compound  symmetry  system  theory  remark  E<sub>vac</sub> − E<sub>F</sub> [eV]
La<sub>6</sub>AlTe<sub>2</sub>  P-62m, #189  (10-10) face, 14.9 Å thick film  r²SCAN+D3(BJ)-ATM  -  2.96
Zr<sub>8</sub>N<sub>2</sub>O<sub>3</sub>  C2/m, #12  (110) face, 11.0 Å thick film  HSE03  -  3.09
SrMgZn  P-6m2, #187  (11-20) face, 4.8 Å thick film  DFT (r2SCAN)  -  2.98
CaRuCoAs<sub>2</sub>  I-4m2, #119  (100) face, 5.9 Å thick film  hybrid DFT (HSE06)  doubtful: the cell's symmetry or starting geometry may have kept it from a lower structure  3.98
Mg<sub>2</sub>HfZn<sub>3</sub>  -  (101) surface slab, around 12 Å thick, {310} surface in the parent cubic setting, substitutional Ca on the outermost Mg sites  DFT (PBEsol)  -  3.30
La<sub>2</sub>Cu<sub>6</sub>P<sub>3</sub>  P-62m, #189  (10-10) face, 6.2 Å thick film  r²SCAN+SOC  -  2.72
BaMgAg  P4/nmm, #129  (100) face, 11.7 Å thick film  HSE12s  -  2.77
AlBiSe  -  Pb substituting for Bi in a sheet, 1 in 12  BEEF-vdW  -  4.17
Ti<sub>2</sub>TaBi  -  (110) surface slab, thickness ≈ 12 Å, P substituted for the outermost Bi  DFT (PBEsol)  -  4.08
AlCu  P21/m  (010) surface, 10.0 Å film  MS-PBEl  -  4.59
VMo  Pm-3m  (110) surface, 6.4 Å film  DFT (PBEsol)  -  4.79
Y<sub>2</sub>GeAs  -  (010) surface slab, around 11 Å in thickness, indices relative to the ordered structure's axes  DFT (r2SCAN)  -  3.84